CsNaOsO4 (I-4) by HISS+SOC => theoretical bandgap 3.20 eV
In$_{5}$Al$_{3}$As$_{8}$ (Cm) by BEEF-vdW => cell volume per atom 27.5 Å³/atom
KAgCdSe$_{2}$ (P2/c) by optB88-vdW => formation energy per atom -0.70 eV/atom
ZnRhF$_{6}$ (R$\bar{3}$), +0.8% isotropic strain within the (0001) plane by DFT-r2SCAN => strain along the (0001) plane normal -0.586 %
4H-ZnS (P63mc), +2% uniaxial strain along [11-20] by HSE06+BSE => n$_{BSE}$(589 nm) 2.567 [experimental value: unstrained ZnS (sphalerite, F-43m): refractive index = 2.368 (visible)]
MgTiCuZn (F$\bar{4}$3m) by AM05 => cell volume per atom 14.9 Å³/atom
1T-HfSe$_{2}$ (P$\bar{3}$m1) by r²SCAN+D3(BJ) => lowest zone-center optical phonon frequency (negative if imaginary) 104.7 cm⁻¹
NaLi$_{2}$N$_{9}$ (C2/m) by DFT-r2SCAN => electron band mass 1.34 mₑ